DFT results

[HSE06] wurtzite ZnO [P63mc], Bi_Zn center, energetically preferred configuration in each charge state (remark: not checked against measurements): change in formation energy at a hydrostatic volume change of -1.5% (charge +3, Fermi level at the valence band top) = 310 meV, change in formation energy at a hydrostatic volume change of +1.5% (charge +3, Fermi level at the valence band top) = -308 meV, change in formation energy at +2% biaxial strain in the (001) plane (charge +3, Fermi level at the valence band top) = -644 meV, change in formation energy at -1% strain under uniaxial stress along [100] (charge +3, Fermi level at the valence band top) = 137 meV, change in formation energy at +1% strain under uniaxial stress along [100] (charge +3, Fermi level at the valence band top) = -42 meV
[HSE06] 3C-SiC [F-43m], V_C center, energetically preferred configuration in each charge state (remark: not checked against measurements): change in formation energy at a hydrostatic volume change of -1.5% (charge +2, Fermi level at the valence band top) = -15 meV, change in formation energy at a hydrostatic volume change of +1.5% (charge +2, Fermi level at the valence band top) = 5 meV, change in formation energy at -2% biaxial strain in the (001) plane in the most favourable orientation (charge +2, Fermi level at the valence band top) = 105 meV, change in formation energy at +2% biaxial strain in the (001) plane in the most favourable orientation (charge +2, Fermi level at the valence band top) = 274 meV, change in formation energy at -1% strain under uniaxial stress along [110] in the most favourable orientation (charge +2, Fermi level at the valence band top) = 126 meV, change in formation energy at +1% strain under uniaxial stress along [110] in the most favourable orientation (charge +2, Fermi level at the valence band top) = 77 meV
[HSE06] c-BN, H_i center, energetically preferred configuration in each charge state (remark: not checked against measurements): change in formation energy at a hydrostatic volume change of -1.5% (charge -1, Fermi level at the valence band top) = 174 meV, change in formation energy at a hydrostatic volume change of +1.5% (charge -1, Fermi level at the valence band top) = -174 meV, change in formation energy at -2% biaxial strain in the (001) plane in the most favourable orientation (charge -1, Fermi level at the valence band top) = 255 meV, change in formation energy at +2% biaxial strain in the (001) plane in the most favourable orientation (charge -1, Fermi level at the valence band top) = -543 meV, change in formation energy at -1% strain under uniaxial stress along [110] in the most favourable orientation (charge -1, Fermi level at the valence band top) = 25 meV, change in formation energy at +1% strain under uniaxial stress along [110] in the most favourable orientation (charge -1, Fermi level at the valence band top) = -155 meV
[HSE06] quartz (SiO2) [P3221], N_O center, energetically preferred configuration in each charge state (remark: the supercell may bias an open shell's anisotropy; not checked against measurements): change in formation energy at a hydrostatic volume change of -1.5% (charge 0) = 8 meV, change in formation energy at a hydrostatic volume change of +1.5% (charge 0) = -7 meV, change in formation energy at -2% biaxial strain in the (001) plane (charge 0) = 24 meV, change in formation energy at +2% biaxial strain in the (001) plane (charge 0) = -19 meV, change in formation energy at -1% strain under uniaxial stress along [100] in the most favourable orientation (charge 0) = -4 meV, change in formation energy at +1% strain under uniaxial stress along [100] in the most favourable orientation (charge 0) = -13 meV
[HSE06] anatase (TiO2), N_O–N_O pair, energetically preferred configuration in each charge state (remark: not checked against measurements): change in formation energy at a hydrostatic volume change of -1.5% (charge +4, Fermi level at the valence band top) = 338 meV, change in formation energy at -2% biaxial strain in the (001) plane (charge +4, Fermi level at the valence band top) = 232 meV, change in formation energy at -1% strain under uniaxial stress along [100] in the most favourable orientation (charge +4, Fermi level at the valence band top) = 46 meV
[HSE06] A-type La2O3, H_i–N_O pair, energetically preferred configuration in each charge state (remark: the pair may not be bound; not checked against measurements): change in formation energy at a hydrostatic volume change of -1.5% (charge -2, Fermi level at the valence band top) = 85 meV, change in formation energy at a hydrostatic volume change of +1.5% (charge -2, Fermi level at the valence band top) = -88 meV, change in formation energy at -2% biaxial strain in the (001) plane (charge -2, Fermi level at the valence band top) = 143 meV, change in formation energy at +2% biaxial strain in the (001) plane (charge -2, Fermi level at the valence band top) = -359 meV, change in formation energy at -1% strain under uniaxial stress along [100] (charge -2, Fermi level at the valence band top) = -49 meV, change in formation energy at +1% strain under uniaxial stress along [100] (charge -2, Fermi level at the valence band top) = -48 meV
[HSE06] HfO2 [Pca21], V_O–F_O pair, energetically preferred configuration in each charge state (remark: not checked against measurements): change in formation energy at a hydrostatic volume change of -1.5% (charge -1, Fermi level at the valence band top) = 22 meV, change in formation energy at a hydrostatic volume change of +1.5% (charge -1, Fermi level at the valence band top) = -24 meV, change in formation energy at -2% biaxial strain in the (001) plane (charge -1, Fermi level at the valence band top) = -66 meV, change in formation energy at +2% biaxial strain in the (001) plane (charge -1, Fermi level at the valence band top) = -26 meV, change in formation energy at -1% strain under uniaxial stress along [100] (charge -1, Fermi level at the valence band top) = -28 meV, change in formation energy at +1% strain under uniaxial stress along [100] (charge -1, Fermi level at the valence band top) = 20 meV
[HSE06] C [Fd-3m], V_C–As_C pair, energetically preferred configuration in each charge state: change in formation energy at a hydrostatic volume change of -1.5% (charge +1, Fermi level at the valence band top) = 231 meV, change in formation energy at a hydrostatic volume change of +1.5% (charge +1, Fermi level at the valence band top) = -231 meV, change in formation energy at -2% biaxial strain in the (001) plane in the most favourable orientation (charge +1, Fermi level at the valence band top) = 650 meV, change in formation energy at +2% biaxial strain in the (001) plane in the most favourable orientation (charge +1, Fermi level at the valence band top) = -322 meV, change in formation energy at -1% strain under uniaxial stress along [110] in the most favourable orientation (charge +1, Fermi level at the valence band top) = 30 meV, change in formation energy at +1% strain under uniaxial stress along [110] in the most favourable orientation (charge +1, Fermi level at the valence band top) = -227 meV
[HSE06] diamond cubic Si [Fd-3m], interstitial F next to interstitial H, in its lowest form at each charge: change in formation energy at a hydrostatic volume change of -1.5% (charge 0) = 141 meV, change in formation energy at a hydrostatic volume change of +1.5% (charge 0) = -138 meV, change in formation energy at -2% biaxial strain in the (001) plane in the most favourable orientation (charge 0) = 231 meV, change in formation energy at +2% biaxial strain in the (001) plane in the most favourable orientation (charge 0) = -237 meV, change in formation energy at -1% strain under uniaxial stress along [110] in the most favourable orientation (charge 0) = 15 meV, change in formation energy at +1% strain under uniaxial stress along [110] in the most favourable orientation (charge 0) = -95 meV
[HSE06] InGaZnO4 [P2/m], vacancy of In, with its cations ordered, in its lowest form at each charge (remark: not checked against measurements): change in formation energy at a hydrostatic volume change of -1.5% (charge -3, Fermi level at the valence band top) = 23 meV, change in formation energy at a hydrostatic volume change of +1.5% (charge -3, Fermi level at the valence band top) = -35 meV, change in formation energy at -2% biaxial strain in the (001) plane (charge -3, Fermi level at the valence band top) = 26 meV, change in formation energy at +2% biaxial strain in the (001) plane (charge -3, Fermi level at the valence band top) = -198 meV, change in formation energy at -1% strain under uniaxial stress along [100] (charge -3, Fermi level at the valence band top) = -2 meV, change in formation energy at +1% strain under uniaxial stress along [100] (charge -3, Fermi level at the valence band top) = -12 meV
[PBEsol] body-centered cubic Mo, Ni_Mo center (remark: this method missed its lab check): change in formation energy at a hydrostatic volume change of -1.5% = -111 meV, change in formation energy at a hydrostatic volume change of +1.5% = 103 meV, change in formation energy at -2% biaxial strain in the (110) plane = -182 meV, change in formation energy at +2% biaxial strain in the (110) plane = 129 meV, change in formation energy at -1% strain under uniaxial stress along [100] = -42 meV, change in formation energy at +1% strain under uniaxial stress along [100] = 27 meV
[HSE06] zinc-blende AlAs, H_i–O_As pair, energetically preferred configuration in each charge state (remark: not checked against measurements): change in formation energy at a hydrostatic volume change of -1.5% (charge 0) = -159 meV, change in formation energy at a hydrostatic volume change of +1.5% (charge 0) = 152 meV, change in formation energy at -2% biaxial strain in the (001) plane in the most favourable orientation (charge 0) = -402 meV, change in formation energy at +2% biaxial strain in the (001) plane in the most favourable orientation (charge 0) = 130 meV, change in formation energy at -1% strain under uniaxial stress along [110] in the most favourable orientation (charge 0) = -111 meV, change in formation energy at +1% strain under uniaxial stress along [110] in the most favourable orientation (charge 0) = -28 meV